formula	symmetry	functional	result
C2H3AgClN	P21/m	HSE06+D3	computed minimum direct energy gap 4.574 eV
silver gallium aluminum selenide (AgGa4AlSe8)	P-42m	MS2	E_form -0.60 eV per atom